crystal; space group; functional; result
BaSrAs6; Cm; r²SCAN+rVV10; bulk elastic modulus 44 GPa
Y4Al4O11; P1; HSE06; calculated band gap 2.77 eV
Ru2OF5; P3121; r²SCAN; "magnitude of e²qQ/h at the O site 3.08 MHz; maximum oxygen nuclear quadrupole resonance (NQR) frequency 0.896 MHz"
Al5Sb3Po3; Pmm2; r²SCAN+rVV10 shifted to the HSE06 gap; "calculated optical absorption onset relative to Eg 0.51 eV; E_onset (direct absorption, α = 10/μm) 2.46 eV; optical absorption coefficient for vertical transitions at a wavelength of 589 nm 3.1 per μm; ideal solar cell efficiency η (thickness L = 0.5 μm, direct absorption) 17.1 %"
Rb3NpTi2O8; P-3m1; r²SCAN; net magnetization 0.14 μB/atom
AcCrMoO6; P312; r²SCAN+U; magnetization 0.28 T
Na2Sr2MoO6; C2/m; r²SCAN shifted to the HSE06 gap; "n∞ 1.91; electronic part of the relative permittivity (εel) 3.63; optical constant n at 589 nm 1.97; optical birefringence (λ → ∞) 0.109; Δn at 589 nm 0.122; Abbe number Vd 18"
Zr6Ge2B; P-62m; r²SCAN; "σ_abs/V for a small spherical nanoparticle in water at λ = 400–700 nm 15 μm²/μm³; σ_abs/V for a small spherical nanoparticle in water at λ = 700–1350 nm 3.7 μm²/μm³"
RaSc2F8; C2/m; r²SCAN; "distance between the nearest scandium and fluorine atoms 2.11 Å; distance between the nearest radium and fluorine atoms 2.78 Å"
Li4Y3ThS8; R-3m; r²SCAN; electronic DOS at the Fermi energy 0.23 per eV per atom
Ni2RuZn; P4/mmm; r²SCAN; average volume per atom 11.9 Å³/atom
CuAu; Pmma; r²SCAN; "unscreened plasma frequency 8.38 eV; square root of the mean-square Fermi velocity 11.5 ×10⁵ m/s; λ × ρ0 8.35 ×10⁻¹⁶ Ω m²; smallest intraband plasma frequency 7.88 eV; highest plasma frequency ωp in any direction 8.78 eV; ρλ product along the best axis 8.08 ×10⁻¹⁶ Ω m²"
RbRhVCl6; P312; HSE06; calculated band gap 1.98 eV
NaCaB5O6(OH)6·5H2O; P-1; r²SCAN+rVV10; "VB effective density of states at 300 K 1.1e+21 cm^-3; energy separation between the two highest valence bands 0.02 eV"
AlCrF6; Fm-3m; r²SCAN+U; average volume per atom 12.7 Å³/atom
Sr11Sb10; I4/mmm; r²SCAN+rVV10; calculated band gap 0.00 eV